Calculated properties

Task: estimate the r2SCAN result for monoclinic FO3PSr (space group P21/c, #14).
Answer: magnetic moment per atom 0.00 μ_B/atom

Q: What does Boltzmann equation in r2SCAN give for Cs2Na3TaO5 (space group C2/c) (temperature: 300)?
A: The κ_l,avg at T = 300 K (r²SCAN) is 1.12 W m⁻¹ K⁻¹, the lattice contribution to the thermal conductivity along the least conducting axis at 300 K, calculated by solving the BTE with the r²SCAN functional is 0.75 W m⁻¹ K⁻¹, the highest-to-lowest directional ratio of lattice thermal conductivity κ_l at 300 K obtained by solving the BTE with r2SCAN force constants is 2.16, the mean phonon Γ/ω at 300 K (r2SCAN BTE) is 4.2 % and the off-diagonal share of the lattice thermal conductivity at 300 K from r2SCAN Boltzmann transport is 24 %.

Task: estimate the r2SCAN result for rhombohedral SSe3Zr2 (space group R-3m, #166).
Answer: magnetic moment per atom 0.00 μ_B/atom

Task: estimate the r2SCAN result for Rh3InPbS2 (space group R-3m).
Answer: magnetic moment per atom 0.00 μ_B/atom

Task: estimate the HSE06 result for hexagonal AuCsSe (space group P63/mmc, #194).
Answer: calculated VBM–CBM gap 0.00 eV

Q: What does r2SCAN give for RbAu3 (space group P-62m)?
A: The magnetic moment per atom is 0.00 μ_B/atom.

Q: What does PBEsol give for orthorhombic NOP (space group Pnma, #62)?
A: The cell volume per atom is 15.0 A^3/atom.

Task: estimate the r2SCAN result for orthorhombic CsNa2 (space group Imma, #74).
Answer: cell volume per atom 61.5 A^3/atom

Task: estimate the r2SCAN+rVV10 result for FrGeCl3 (space group R3m).
Answer: magnetic moment per atom 0.00 μ_B/atom

Task: estimate the r2SCAN result for orthorhombic Cu2InY2 (space group Cmmm, #65).
Answer: crystallographic density D_x 6.53 g/cm^3, cohesive energy 4.12 eV atom⁻¹ and Fermi-level density of states 0.67 per eV per atom

Task: estimate the r2SCAN result for cubic LaO2Tl (space group Fd-3m, #227).
Answer: ΔE_f -2.42 eV atom⁻¹

Q: What does r2SCAN give for Pt2CuGe3 (space group P-4m2)?
A: The cell volume per atom is 17.4 A^3/atom.

Q: What does HSE06 give for monoclinic GaO3Rb3 (space group C2/m, #12)?
A: The calculated VBM–CBM gap is 4.03 eV.

Task: estimate the r2SCAN result for monoclinic Na2O6TiW (space group P21/c, #14).
Answer: electronic contribution to the dielectric constant 6.12, lowest optical phonon frequency -184 cm-1, highest optical phonon frequency for q → 0 including the nonanalytic term 935 cm-1, largest principal refractive index 2.49 and largest principal Born effective charge of Ti 8.29 e

Task: estimate the r2SCAN result for rhombohedral LiMg2Tl5 (space group R-3m, #166).
Answer: crystallographic density D_x 8.73 g/cm^3, cohesive energy 1.97 eV atom⁻¹ and Fermi-level density of states 0.42 per eV per atom

Task: estimate the r2SCAN+rVV10 result for trigonal NbTc3Zr2 (space group P-3m1, #164).
Answer: photon-energy span of the hyperbolic band 0.00 eV, chroma C* 4, CIE L* 79, CIELAB a* -1, color coordinate b* -4 and minimum plasma frequency over polarization directions 6.31 eV

Task: estimate the r2SCAN result for trigonal AsCsO6W (space group P3, #143).
Answer: magnetic moment per atom 0.00 μ_B/atom

Q: What does r2SCAN give for triclinic GaO8P2Sb (space group P1, #1)?
A: The crystallographic density D_x is 3.59 g/cm^3, the signed distance to the hull of all other phases (positive above) is 27 meV atom⁻¹ and the cohesive energy is 5.05 eV atom⁻¹.

Q: What does r2SCAN give for tetragonal CaNRu (space group P42/mmc, #131)?
A: The crystallographic density D_x is 5.46 g/cm^3, the signed distance to the hull of all other phases (positive above) is 144 meV atom⁻¹, the cohesive energy is 4.93 eV atom⁻¹ and the Fermi-level density of states is 0.48 per eV per atom.

Q: What does r2SCAN give for orthorhombic CKNO (space group Amm2, #38)?
A: The cohesive energy is 5.04 eV atom⁻¹.

Task: estimate the r2SCAN+rVV10 result for YTe3 (space group Cmcm).
Answer: cell volume per atom 30.0 A^3/atom

Q: What does Boltzmann equation in PET-MAD, on a structure that the potential relaxed and DFT didn't give for BaAl2Si2O8 (space group P321) (temperature: 300)?
A: The direction-averaged lattice thermal conductivity at 300 K from the phonon BTE with a machine-learning interatomic potential is 4.71 W m⁻¹ K⁻¹, the lattice thermal conductivity along the most conductive direction at 300 K from the Boltzmann transport equation with a machine-learned potential is 5.77 W m⁻¹ K⁻¹, the lattice contribution to the thermal conductivity at 300 K, minimized over direction (Boltzmann equation, ML interatomic potential) is 2.59 W m⁻¹ K⁻¹, the κ_L anisotropy (max/min) at 300 K from the phonon BTE with an ML potential is 2.22, the MLIP-BTE average κ_lat at 300 K with no isotope scattering is 4.72 W m⁻¹ K⁻¹ and the average phonon broadening relative to mode frequency at 300 K from the BTE with a machine-learning force field is 2.0 %.
When BaAl2Si2O8 (celsian, C2/c) is measured, the thermal conductivity is 1.42 W/(m K) (bulk average, natural mineral, from water-saturated powder, needle probe).

Q: What does r2SCAN give for rhombohedral N2NbTi (space group R-3m, #166)?
A: The cell volume per atom is 10.1 A^3/atom.

Task: estimate the DD-r2SCANH with spin-orbit coupling result for monoclinic F2OTl4 (space group C2/m, #12).
Answer: calculated VBM–CBM gap 1.88 eV